[DFT-r2SCAN] Ag2Mn3S6 (space group C2/m): volume = 18.8 Å³ per atom
[DFT-r2SCAN] Na4Cd2Si3O10 (space group C2/c): mean Bader charge (Na) = 0.88 e, mean Bader charge (Cd) = 1.33 e, mean Bader charge (Si) = 3.31 e, mean Bader charge (O) = -1.61 e
[r2SCAN+rVV10] CaPu2Br6 (space group C2/m): electrons per atom (filled shells, Pu 6d) = 1.2, band centre from the valence band top (filled shells, Pu 6d) = -5.62 eV, electrons per atom (filled shells, Pu 5f) = 5.9, band centre from the valence band top (filled shells, Pu 5f) = -0.49 eV, electrons per atom (filled shells, Br 4p) = 5.4, band centre from the valence band top (filled shells, Br 4p) = -5.41 eV
[DFT-r2SCAN] Ba3Ta4O12 (space group Im-3m): mean Bader charge (Ba) = 1.57 e, mean Bader charge (Ta) = 2.81 e, mean Bader charge (O) = -1.33 e
[DFT-r2SCAN] CaPtIn2 (space group Cmcm) (remark: metallic, and in good metals electrons carry most of the heat): electronic thermal conductivity by Wiedemann Franz at 300 K = 50 W/(m K), bulk over shear modulus = 2.26, longitudinal sound speed = 3.75 km/s, transverse sound speed = 1.98 km/s, mean sound speed = 2.21 km/s, Debye temperature = 232 K, minimum lattice thermal conductivity = 0.53 W/(m K)
[DFT-r2SCAN] Mo5NiRh6 (space group Immm): nearest neighbours (Mo–Rh) = 2.67 Å, nearest neighbours (Ni–Rh) = 2.68 Å, nearest neighbours (Mo–Mo) = 2.70 Å
[r2SCAN+rVV10] CuZnCl3 (space group C2/m): electron effective mass = 0.41 electron masses
[DFT-r2SCAN] Y2CoNiGa4 (space group Amm2): mean Bader charge (Y) = 1.63 e, mean Bader charge (Co) = -0.81 e, mean Bader charge (Ni) = -0.88 e, mean Bader charge (Ga) = -0.39 e
[DFT-r2SCAN] ScZr2Ag (space group Pmma): plasma frequency = 2.98 eV, rms Fermi velocity = 3.13 ×10⁵ m/s, resistivity times mean free path = 18.6 ×10⁻¹⁶ Ω m², lowest plasma frequency = 2.50 eV, highest plasma frequency = 3.24 eV, resistivity times mean free path along best axis = 15.0 ×10⁻¹⁶ Ω m²
[DFT-r2SCAN] MnCo4Al3 (space group Pmmm): formation energy = -0.43 eV per atom
[r2SCAN+rVV10] BaPd2Sb2 (space group I4/mmm): plasma frequency = 3.98 eV, rms Fermi velocity = 6.31 ×10⁵ m/s, resistivity times mean free path = 21.0 ×10⁻¹⁶ Ω m², lowest plasma frequency = 3.09 eV, highest plasma frequency = 4.35 eV, resistivity times mean free path along best axis = 17.2 ×10⁻¹⁶ Ω m²
[DFT-r2SCAN] Sc3HfC2Se2 (space group P3m1): formation energy = -1.38 eV per atom
[r2SCAN+rVV10] CsHgGa2Br8 (space group R-3): nearest neighbours (Ga–Br) = 2.33 Å, nearest neighbours (Hg–Br) = 3.10 Å, nearest neighbours (Cs–Br) = 3.77 Å
[r2SCAN+rVV10] LaIrIn2Te (space group P4/mmm): states at the Fermi level per eV per atom of its element (Te 5p) = 0.080
[DFT-r2SCAN] Hf2FeB2 (space group Cmmm): field gradient Vzz (B) = -0.15 ×10²¹ V/m², field gradient's asymmetry (B) = 0.21, quadrupole coupling size (B) = 0.152 MHz, highest NQR line (B) = 0.077 MHz
[DFT-r2SCAN] Ca2IrH5 (space group I4mm): nearest neighbours (Ir–H) = 1.67 Å, nearest neighbours (Ca–H) = 2.52 Å